Simulation summary

HSE06@PBE predicts that a neutral zinc vacancy defect (4-fold site) in Zn2Sn3O8 (space group P63mc) (26 atoms/cell) has a theoretical max. energy gap near E_F of 1.950 eV, a theoretical highest occupied to lowest unoccupied eigenvalue gap of 1.185 eV, a total magnetic moment per cell of 2 μB and a maximum local spin moment of 0.260 μB.
SCAN gives a (11-20) slab of NaSbSeTe (space group R3m) (4.2 Å thick film) (remark: doubtful: it includes the strain energy of another functional's geometry) a specific surface energy of 0.2 J m⁻².
DFT-LDA predicts that InGaAl2O6 (space group Cm) has a m_e* of 0.30 m0.
r²SCAN gives tantalum replacing tungsten in ZrWMo2Si4 (space group Pmm2) (1 of 4 replaced) an energy of substitution of -0.6 eV.
MACE-MPA-0 (machine-learned potential) gives bismuth replacing zinc in indium gallium zinc oxide (space group R3m) (1 of 4 replaced) an energy of substitution of 1.9 eV.
DFT-LDA predicts that a (11-20) slab of Y2ScAlN4 (space group R3m) (4.9 Å thick film) (remark: doubtful: it includes the strain energy of another functional's geometry) has a specific surface energy of 2.8 J m⁻².
GGA-PBEsol gives the (101) surface of BaCo2As2 (space group I4/mmm) (7.4 Å film) a specific surface energy of 1.0 J m⁻².
GGA-PBEsol predicts that the (10-10) surface of NbSiC2 (space group P63mc) (11.1 Å film) has a vacuum work function of 4.2 eV.